MoHCp2 adsorbed on Si-terminated tetragonal MoSi2(112) by rev-vdW-DF2 => shortest Mo-Si distance (adsorbate Mo, surface Si) 2.47 Å, nearest-neighbour distance from adsorbate Mo to surface Mo 3.20 Å, shortest C-Si distance (adsorbate C, surface Si) 2.00 Å, shortest H-Si distance (adsorbate H, surface Si) 1.72 Å, length of the longest Mo-C bond within the adsorbed species 2.52 Å, maximum C-C bond length within the adsorbate 1.49 Å